Calculated properties

bare θ-TaN(0001), ending in Ta, ordered monolayer of the carboxylic acid C11H5F17O2 (R-COOH → RCOO* + ½ H2, R = 1H,1H,2H,2H-perfluorodecyl), 3.36 molecules per nm², 1 per cell; rev-vdW-DF2 (remark: not checked against measurements); bare-substrate work function 5.30 eV
GaSb, palladium dopant on a gallium site (PdGa); HSE06 hybrid DFT (remark: an unsure finite-size correction; may be too deep); emission linewidth at room temperature for electron capture by the 0 charge state 0.23 eV
α-cristobalite SiO2(101) with 4.9 single silanols per nm², band of the Si-O stretch of O bonded to Si and Zr (one mode per cell) at the reacting site before the step Zr-O-H* + Hf(NMe2)4 → Zr-O-Hf(NMe2)3* + HNMe2 (earlier: ZrCl4 binds at O-H and loses Cl as HCl, then H2O replaces the grafted group's Cl with OH, releasing HCl (three times)), 1.6 nm² cell; GGA-PBEsol (remark: not checked against measurements; rough, from few k-points); total in-plane IR intensity per cell (both components added) 140 km/mol
AlAs, carbon–oxygen complex (CAs–OAs), charge 0, Cs symmetry, local vibrational mode: the 2nd highest of 12 found about its light atoms; r2SCAN meta-GGA (remark: further local modes may be missing); harmonic vibrational wavenumber 602 cm⁻¹; ω_harm (64-site cell, 1 k-point) 609 cm⁻¹; harmonic vibrational wavenumber after ¹²C → ¹³C isotopic substitution of the defect's C 583 cm⁻¹